Simulation summary

rev-vdW-DF2 predicts that CdI2-type hafnium disulphide (biaxially strained by +1.5% in the (0001) plane) has a strain energy of 4.769 meV atom⁻¹ and a ⟨σ<sub>∥</sub>⟩ (tension positive) of 2.343 GPa.